Crystal; Space group; Case; Method; Remark; Result
three-coordinated Ge defect (2 × Ge, 1 × O neighbors) near the interface of Ge(001) with HfO2; -; 0.4 Å into the Ge from interface 2, the lower (001) face of Ge against HfO2, total charge +1, reaction: Ge-H + H in a bond of the channel → bare Ge + H2; r²SCAN; "one path at one site in one model; an end point may not be fully relaxed; may include a change elsewhere in the stack; more than one step, with one saddle converged; not checked against measurements"; TS energy vs. isolated DB⁰ + H2(g) + h⁺ at the Ge VBM 0.98 eV
monoclinic (P21/c) ZrO2 with La on 12.5% of the cation sites and compensating vacancies on 3.12% of the O sites, with the dopants clustered on neighbouring sites; -; Zr28La4O62 supercell, cell shape and volume relaxed to zero stress; r2SCAN+rVV10; a more distorted form of the stress-free monoclinic phase is lower; "mean Bader net atomic charge on lanthanum 2.15 e; mean Bader net atomic charge on zirconium 2.67 e; mean Bader net atomic charge on oxygen -1.34 e"
Σ7 (111) twist grain boundary in diamond-cubic Ge; -; -; r²SCAN; may depend on the cell's size; d_min(Ge-Ge) 2.38 angstrom
NiSi; Pnma; vacancy-mediated migration of sodium, Si sublattice, paired with V_Si, lattice parameters b < a < c; optB86b-vdW on r2SCAN geometries; "not checked against measurements; activation energies built on it missed their lab check"; "migration barrier Em (∥ [010]) 1.47 eV; upper limit on the migration energy for diffusion in all three dimensions 1.72 eV; highest saddle-point energy for solute jumps, relative to the most stable solute–vacancy pair 0.26 eV"
the reaction Ir(acac)(CO)2* → Ir(CO)2* + acac* on Ir(111) precovered with 7.4 Si per nm²; -; 1.61 nm² cell, acac: acetylacetonate; rev-vdW-DF2; -; "r(Ir···O) of the scissile bond in the transition structure 3.66 angstrom; imaginary frequency of the transition state (magnitude, rigid slab) 32 cm^-1; q_ads(TS), net Bader charge -1.04 e; zero-point vibrational energy correction to the forward reaction barrier -0.05 eV"
substitutional S at a site 1.9 Å below the Pd(100) surface; -; S moves off-site on relaxation; r2SCAN+rVV10 on rescaled rev-vdW-DF2 geometries; the same calculation in rev-vdW-DF2 missed its lab check on pure metals; "E_f(S_Pd) referenced to H2S(g) − H2(g) and solid Pd -0.55 eV; ΔE_seg (this site minus the equivalent site at 3.9 Å depth) -0.51 eV"
amorphous In-Ga mixed oxide with a molar In-to-Ga ratio of 1:1; -; "O atom (bonded to 3 In and 1 Ga; to 2 In and 1 Ga without the defect; 3.97 Å from the defect) at an O vacancy holding one H (charge +1; as H on metal; the missing O was bonded to 2 In and 1 Ga; nearest metals In at 1.8 Å, In at 2.0 Å, Ga at 2.8 Å, In at 3.6 Å and Ga at 3.7 Å)"; HSE06 on r2SCAN geometries; "such values missed their lab check; a learned potential made the glass; includes a lasting rearrangement of the glass"; ¹⁷O quadrupole coupling C_Q (eQV_zz/h) -2.32 MHz
dissociation step SiCl3CH3(a) → CH3(a) + SiCl3(a) on the Si-terminated (10-11) slab of hexagonal MoSi2; -; -; harmonic transition-state theory on r2SCAN+rVV10//rev-vdW-DF2; the same calculation in rev-vdW-DF2 missed its lab check on barriers; "log10 of the forward rate coefficient in s⁻¹ at 200 °C -9.5; log10 of the forward rate coefficient in s⁻¹ at 300 °C -5.5; log10 of the forward rate coefficient in s⁻¹ at 400 °C -2.8; log10 of the reverse reaction rate per site in s⁻¹ at unit coverages and 300 °C -7.8; log10 γ at 300 °C, γ = reaction probability per gas-surface collision -17.9"
Si-N cleavage reaction in silicon nitride wet etching by aqueous OH⁻ (model cluster Si(NH2)2(OH)-NHSiH3); -; 1 further explicit water, etchant at 1 mol/L, associative path; LC-ωPBE-D3(BJ)/SMD//B3LYP-D4; "this method missed its lab check; with so few waters the separated reactants lie too high, so the etchant seems too reactive; ωB97M-V's Si-N barriers are far below those from measured etch rates"; "overall free-energy barrier ΔG‡ (25 °C, largest climb from the reactants or any earlier minimum) 51.1 kJ mol⁻¹; log10(k_Eyring/s⁻¹) per bond at 25 °C with 1 mol/L etchant 3.8"
m-HfO2; -; substitutional arsenic on the hafnium site, chemical potentials referenced to the elemental phases; HSE06; "a hybrid suits this metal reservoir poorly; not checked against measurements"; "formation energy for EF in the middle of the band gap 8.15 eV; stable charge state q at midgap EF -1 e; E_f(q = +1, EF = E_VBM) 6.34 eV; E_f(q = -1, EF = E_VBM) 10.99 eV"
3C-SiC; F-43m; P on Si's site, charge +1, no free-carrier scattering, 1e20 defects/cm³; HSE06 (partly with r2SCAN force constants) + T-matrix and Boltzmann transport; "the same calculation in r2SCAN missed its lab check on dopants that give free carriers; the defect's scattering is probably a little low"; "lattice thermal conductivity κL at 200 K 933 W m⁻¹ K⁻¹; lattice thermal conductivity κL at 400 K 350 W m⁻¹ K⁻¹; lattice thermal conductivity κL at 600 K 215 W m⁻¹ K⁻¹"
uncovered (110) face of molybdenum; -; "O atom (in OH; bonded to H, and to 2 Mo of the surface) of reacted MeSO3H (split into CH3OS (on Mo), O (on Mo) and OH (on Mo)), adsorption density 0.89 nm⁻²"; RPBE ΔSCF on r2SCAN+rVV10 geometries; "its lab check passed, but had no case like this; other products may be lower"; oxygen 1s electron binding energy below the Fermi level after calibration against a single experimental peak 531.34 eV
isolated Ni atom on defective free-standing ML 1T-PtSe2 (one V_Se, upper Se sublayer); -; -; HSE06+rVV10 on r2SCAN+rVV10 geometries; the same calculation in r2SCAN+rVV10 missed its lab check; "E_sheet + E_free atom − E_sheet+atom at the most stable site 4.01 eV; energy at the top of the pass-through barrier, relative to the atom far from the sheet -2.74 eV"
gas-phase dissociation Ta(NtBu)⁻ → Ta + NtBu⁻; -; -; ωB97M-V//ωB97X-D3(BJ); "not checked against measurements; unsure, as CCSD(T) disagrees; an atom's spin-orbit lowering may be too small"; dissociation energy (T = 0 K) 5.64 eV
hexafluoroacetylacetone (enol) adsorbed on fluorinated wurtzite ZnO(10-10), with 11.9 F per nm²; -; coverage 0.75 per nm², reacted: split into C5HO2F6 (on Zn) and H (on O), 1 O-H bond opened; r2SCAN+rVV10; "not checked against measurements; the surface is metastable, as it has a lower form; other products may be lower"; reaction energy for chemisorption from the gas, with reaction at the surface (negative = exothermic) -1.44 eV
Si–O bond-breaking reaction of the SiO2 model cluster Si(OH)3-OSiH3 with HF and AcOH in water; -; 3 extra explicit H2O, [preassociated etchant] = 1 M, associative alternative to the lowest-energy path found; ωB97M-V/SMD//B3LYP-D4; this method missed its lab check; overall free-energy barrier ΔG‡ (25 °C, largest climb from the reactants or any earlier minimum) 46.2 kJ mol⁻¹